Computed values

At the GGA-PBEsol level, CGeSi4 (space group Imm2) (uniaxial strain ε = +3% along [100]) shows a longest distance from Ge to its first shell of neighbours of 2.334 Å and a mean transverse strain of -0.816 %.

According to GGA-PBEsol, PdNiGe2 (space group Pmc21) (uniaxial strain ε = -1.5% along [010]) has a longest distance from Ge to its first shell of neighbours of 2.884 Å and a mean transverse strain of 0.571 %.

At the GGA-PBE level, SnSi3Ge4 (space group Amm2) (-2% biaxial strain in the (010) plane) shows a longest distance from Ge to its first shell of neighbours of 2.599 Å and a strain normal to the (010) plane of 1.075 %.

According to r²SCAN, WGeSi (space group Amm2) (+1% uniaxial strain along [010]) has a longest distance from Ge to its first shell of neighbours of 2.717 Å and a mean transverse strain of -0.142 %.